DFT results

PuPb2 (I41/amd); r2SCAN; magnitude of the spin contribution to the plutonium magnetic moment in the presence of SOC 5.06 μB
TaMn2Pd9 intermetallic (P4/mmm); r2SCAN; magnitude of the spin contribution to the manganese magnetic moment in the presence of SOC 4.21 μB
Co3Ni12Pt (P4/mmm); r2SCAN; magnitude of the spin contribution to the cobalt magnetic moment in the presence of SOC 2.06 μB; magnitude of the spin contribution to the platinum magnetic moment in the presence of SOC 0.30 μB; total spin magnetic moment with spin-orbit coupling 15.02 μB per formula unit
Np2ONS (P3m1); r2SCAN; magnitude of the spin contribution to the nitrogen magnetic moment in the presence of SOC 0.17 μB; total spin magnetic moment with spin-orbit coupling 6.71 μB per formula unit
FeThI (P-3m1); r2SCAN+rVV10; magnitude of the spin contribution to the iron magnetic moment in the presence of SOC 2.27 μB; magnitude of the spin contribution to the thorium magnetic moment in the presence of SOC 0.34 μB; total spin magnetic moment with spin-orbit coupling 1.15 μB per formula unit
mercury manganese oxide (Hg2Mn3O8) (C2/m); r2SCAN+U; magnitude of the spin contribution to the manganese magnetic moment in the presence of SOC 2.64 μB
FeIrAl2 (Fm-3m); r2SCAN; magnitude of the spin contribution to the iron magnetic moment in the presence of SOC 1.19 μB
PbCd2MnCl8 (P2/m); r2SCAN+U+rVV10; magnitude of the spin contribution to the manganese magnetic moment in the presence of SOC 4.49 μB
thallium magnesium plutonium bromide (TlMgPuBr6) (P-31c); r2SCAN+U; magnitude of the spin contribution to the plutonium magnetic moment in the presence of SOC 4.65 μB; total spin magnetic moment with spin-orbit coupling 4.86 μB per formula unit
K2UPuN4 (P2/m); r2SCAN; magnitude of the spin contribution to the plutonium magnetic moment in the presence of SOC 3.43 μB; total spin magnetic moment with spin-orbit coupling 3.82 μB per formula unit
CoCm2(SO4)2(TeO3)2 (P-1); r2SCAN+U; magnitude of the spin contribution to the cobalt magnetic moment in the presence of SOC 2.62 μB; size of the spin moment μS per curium atom with spin-orbit interaction included 6.26 μB; total spin magnetic moment with spin-orbit coupling 3.00 μB per formula unit
Fe3Rh12Pt intermetallic (P4/mmm); r2SCAN; magnitude of the spin contribution to the iron magnetic moment in the presence of SOC 3.36 μB
rubidium mercury manganese chloride (RbHgMnCl5) (C2/c); r2SCAN+U+rVV10; magnitude of the spin contribution to the manganese magnetic moment in the presence of SOC 4.32 μB
AgHg2PdF8 (P2/m); r2SCAN; magnitude of the spin contribution to the palladium magnetic moment in the presence of SOC 0.62 μB
calcium actinium plutonium nitride (Ca3Ac2PuN6) (C2/m); r2SCAN; magnitude of the spin contribution to the plutonium magnetic moment in the presence of SOC 2.17 μB
WMnFe intermetallic (Imma); r2SCAN; magnitude of the spin contribution to the iron magnetic moment in the presence of SOC 2.12 μB
manganese thorium selenide (MnTh2Se5) (C2/c); r2SCAN+rVV10; magnitude of the spin contribution to the manganese magnetic moment in the presence of SOC 4.30 μB
americium technetium oxide (AmTc2O8) (P-3m1); r2SCAN+rVV10; magnitude of the spin contribution to the americium magnetic moment in the presence of SOC 5.37 μB; magnitude of the spin contribution to the technetium magnetic moment in the presence of SOC 0.19 μB; total spin magnetic moment with spin-orbit coupling 6.82 μB per formula unit
Ti2VSn intermetallic (Ama2); r2SCAN; magnitude of the spin contribution to the vanadium magnetic moment in the presence of SOC 1.80 μB
uranium tetraboride (P4/mbm); r2SCAN; magnitude of the spin contribution to the uranium magnetic moment in the presence of SOC 1.59 μB
strontium tin vanadium fluoride (SrSnVF6) (P-31c); r2SCAN+U; magnitude of the spin contribution to the vanadium magnetic moment in the presence of SOC 2.28 μB; total spin magnetic moment with spin-orbit coupling 3.00 μB per formula unit
FeCrTeO6 (P42nm); r2SCAN+U; magnitude of the spin contribution to the iron magnetic moment in the presence of SOC 4.01 μB; magnitude of the spin contribution to the chromium magnetic moment in the presence of SOC 2.40 μB; total spin magnetic moment with spin-orbit coupling 2.00 μB per formula unit
rubidium plutonium bromide (RbPuBr3) (Pnma); r2SCAN+U; magnitude of the spin contribution to the plutonium magnetic moment in the presence of SOC 5.42 μB; total spin magnetic moment with spin-orbit coupling 5.87 μB per formula unit
RbTl3U2S6 (C2/m); r2SCAN+rVV10; magnitude of the spin contribution to the uranium magnetic moment in the presence of SOC 1.71 μB